Calculated properties

Si(100)-(2×1), with one NH2 and one H on each dimer, and every NH2 on the same side of the row, F atom (bonded to Si of the surface; one of 2 alike) of reacted F2 (split into 2 × F (on Si)), coverage 0.85 per nm² | r2SCAN on r2SCAN+rVV10 geometries (remark: other products may be lower) | Bader charge of F (ground state): -0.85 e | Bader charge of F (with the core hole, counting its charge): -0.05 e | adsorbate's gain of Bader electrons with the core hole (which overstates the charge transfer): 0.21